First-principles data

transition-state theory on optB88-vdW//r2SCAN+rVV10 run on amorphous SiO2 with 4.1 OH per nm², carrying the product of O-H* + Mo(C6H6)2 → O-Mo(C6H6)(C6H6·H)*, reaction Mo(C6H6)(C6H6·H)* + H2 → Mo(C6H6·H)(H2)* + C6H6 (with further changes of bonds, with the co-reactant's H-H bond parted), 1.45 nm² periodic slab, gas held at 10 Pa (remark: not checked against measurements; a lower path may exist; from a constrained structure, not a true saddle; one patch of a glass that a learned potential made; the precursor's own reaction is doubtful; the slab has a lower form; with estimated vibrations) finished: log10 of the forward rate constant from the adsorbed state (s⁻¹) at 250 °C = 0.8
ωB97M-V//ωB97X-D3(BJ) run on gaseous MnOCl2⁻, anion of: dichlorooxomanganese (remark: spin-contaminated) finished: ground-state spin multiplicity (2S + 1) = 5
rev-vdW-DF2//r2SCAN+rVV10 run on initially adsorbate-free monoclinic HfO2(-111) after uptake of 6.9 HF per nm², lateral cell area of 1.31 nm² (remark: a rebuilt layer, which a real surface needn't reach) finished: change in the vacuum level from the unmodified surface, with potentials aligned deep in the slab = 0.35 eV
HSE06-D3(BJ)//r2SCAN+rVV10 run on hydroxylated wz-ZnO(0001) with 5.6 bridging OH per nm², reaction O-GaEt2* + H2O → O-GaEt(OH)* + C2H6 (co-reactant's ligand exchange; following O-H* + GaEt3 → O-GaEt2* + C2H6; the grafted Ga is bonded to one O and one OH of the surface), 1.08 nm² slab cell (remark: r2SCAN+rVV10 missed its lab check on barriers; a higher saddle may lie on the way; the barrier may be largely the molecule's release from another site; the polar slab has an unscreened field; the saddle covers only a later part of the step) finished: activation energy with respect to the adsorbed reactant = 1.62 eV, saddle-point energy relative to the separated reactants = 0.20 eV, reverse barrier from the adsorbed products = 1.49 eV